First-principles data

Within HSE06, a Si dangling bond (backed by two Si and one O) with added S near the interface of HfO2 on Si(001) (0.5 Å into the Si from interface 1, the upper (001) face of Si against HfO2) (remark: one site in one model; the passivant also bonds to other atoms) is found to have a total spin magnetization in charge state 0 of 1 μ_B, a minimum bond length at the S atom (S–Si bond), charge state 0 of 2.062 Å, an IAO partial charge on S (charge state 0) of -0.39 e and a largest atomic Hirshfeld spin population, on S, charge state 0 of 0.28 μ_B.